{"compound": "NaAlAg2Cl6", "space_group": "R3", "system": "at 6 GPa", "method": "r²SCAN", "remark": "doubtful", "volume [Å³/atom]": 19.5}
{"compound": "Ba2Sr2Se3Te", "space_group": "I4/mmm", "system": "at 8 GPa", "method": "r²SCAN", "volume [Å³/atom]": 30.9}